Computed values

We ran DFT-r2SCAN on EuAl3AmO7 in Cmm2 and found that its mean Bader atomic volume of europium is 17.4 Å^3, its mean Bader atomic volume of aluminum is 3.5 Å^3, its mean Bader atomic volume of americium is 19.1 Å^3 and its mean Bader atomic volume of oxygen is 16.0 Å^3.